First-principles data

PbCuOF (No. 129) was studied in PBE, where its mass per unit volume equals 8.792 g/cm^3, its mean nearest-neighbour distance equals 2.342 Å, its lattice constant a equals 3.814 Å, its unit-cell edge length c equals 7.938 Å and its ⟨dNN⟩ (Pb site, 4-fold coordination) equals 2.506 Å. Within PBEsol, zincblende magnesium selenide (No. 216) is found to have a mass per unit volume of 3.281 g/cm^3, a mean nearest-neighbour distance of 2.570 Å, a lattice constant a of 5.935 Å and a ⟨dNN⟩ (Mg site, 4-fold coordination) of 2.570 Å. Experimentally, MgSe (phase not stated) has a density of 4.268 g/cm³.